| Compound | Symmetry | Case | measured | Method | Remark | Result |
|---|---|---|---|---|---|---|
| rhombohedral KNbO<sub>3</sub> | R3m, No. 160 | - | KNbO3 (orthorhombic, Amm2): thermal conductivity 4 W/(m K) | r2SCAN meta-GGA | - | frequency of the lowest Γ-point optical mode (negative values denote imaginary frequencies) 187.0 1/cm; orientation-averaged phonon thermal conductivity at room temperature 9.699 W/(m·K); lattice thermal conductivity κ<sub>⊥</sub> (normal to c) at room temperature 10.12 W/(m·K); lattice thermal conductivity parallel to c (300 K) 8.848 W/(m·K); directionally averaged lattice thermal conductivity at room temperature without isotope scattering 9.761 W/(m·K) |
| CdPbGeO<sub>4</sub> | Pmc2<sub>1</sub>, No. 26 | - | - | DFT (PBEsol) | - | frequency of the lowest Γ-point optical mode (negative values denote imaginary frequencies) 54.61 1/cm |
| BaIn<sub>2</sub> | Imma, No. 74 | (001) plane strained biaxially by +0.75% | - | r2SCAN meta-GGA | - | frequency of the lowest Γ-point optical mode (negative values denote imaginary frequencies) 60.19 1/cm |
| ordered BeZnSe<sub>0.5</sub>Te<sub>1.5</sub> | Cm, No. 8 | - | - | r2SCAN meta-GGA | - | frequency of the lowest Γ-point optical mode (negative values denote imaginary frequencies) 52.66 1/cm; direction-averaged optical dielectric constant 7.102; n<sub>avg</sub> (long-wavelength limit, mean over directions) 2.665 |
| RbSe | P-6m2, No. 187 | - | - | r2SCAN meta-GGA | - | frequency of the lowest Γ-point optical mode (negative values denote imaginary frequencies) 63.89 1/cm; orientation-averaged phonon thermal conductivity at room temperature 0.598 W/(m·K); lattice thermal conductivity κ<sub>⊥</sub> (normal to c) at room temperature 0.667 W/(m·K); lattice thermal conductivity parallel to c (300 K) 0.458 W/(m·K); directionally averaged lattice thermal conductivity at room temperature without isotope scattering 0.599 W/(m·K) |
| In<sub>6</sub>AlAs<sub>6</sub>Sb | R3m, No. 160 | external pressure of 4 GPa | - | DFT (PBEsol) | - | frequency of the lowest Γ-point optical mode (negative values denote imaginary frequencies) 19.75 1/cm |
| Zr3AgZn2 | P4/mmm | - | - | r2SCAN meta-GGA | doubtful: it relaxed to a cell whose proportions differ from the given one's by over 8% | frequency of the lowest Γ-point optical mode (negative values denote imaginary frequencies) 79.61 1/cm |
| AgCuSn<sub>2</sub> | P4/mmm, No. 123 | - | - | PET-OMat-S (machine-learned potential) | - | frequency of the lowest Γ-point optical mode (negative values denote imaginary frequencies) 26.76 1/cm |
| L12 Pd<sub>3</sub>Sn | - | (110) plane strained biaxially by +1% | - | MACE-MPA-0 (machine-learned potential) | - | frequency of the lowest Γ-point optical mode (negative values denote imaginary frequencies) 96.98 1/cm |
| BN | P-6m2, No. 187 | [0001] axis strained uniaxially by +0.5% | - | rVV10 | - | frequency of the lowest Γ-point optical mode (negative values denote imaginary frequencies) 45.83 1/cm |
| Rb<sub>2</sub>NaCaF<sub>6</sub> | Fm-3m, No. 225 | external pressure of 12 GPa | - | r2SCAN meta-GGA | - | frequency of the lowest Γ-point optical mode (negative values denote imaginary frequencies) -49.07 1/cm |
| zinc-blende AlAs | F-43m, No. 216 | under +4.5% shear between [001] and [110] | unstrained AlAs (zincblende, F-43m): thermal conductivity 0.8 W/(cm K) | DFT (PBEsol) | - | frequency of the lowest Γ-point optical mode (negative values denote imaginary frequencies) 347.6 1/cm; orientation-averaged phonon thermal conductivity at room temperature 70.00 W/(m·K); directionally averaged lattice thermal conductivity at room temperature without isotope scattering 70.00 W/(m·K) |
| HgP<sub>2</sub> | P6<sub>3</sub>/mmc, No. 194 | - | - | BEEF-vdW | doubtful: it relaxed to a cell whose proportions differ from the given one's by over 8% | frequency of the lowest Γ-point optical mode (negative values denote imaginary frequencies) 13.12 1/cm |
| ordered Sn<sub>0.25</sub>Si<sub>0.75</sub> | P-4m2, No. 115 | - | - | r2SCAN meta-GGA | - | frequency of the lowest Γ-point optical mode (negative values denote imaginary frequencies) 107.9 1/cm; orientation-averaged phonon thermal conductivity at room temperature 61.00 W/(m·K); lattice thermal conductivity κ<sub>⊥</sub> (normal to c) at room temperature 67.31 W/(m·K); lattice thermal conductivity parallel to c (300 K) 48.39 W/(m·K); directionally averaged lattice thermal conductivity at room temperature without isotope scattering 68.32 W/(m·K) |
| In<sub>4</sub>P<sub>2</sub>BiSb | P3m1, No. 156 | - | - | SOGGA | - | frequency of the lowest Γ-point optical mode (negative values denote imaginary frequencies) 16.05 1/cm |
| ZrTiGeS<sub>6</sub> | P3m1, No. 156 | - | - | r²SCAN+D3(BJ) | - | frequency of the lowest Γ-point optical mode (negative values denote imaginary frequencies) 27.46 1/cm |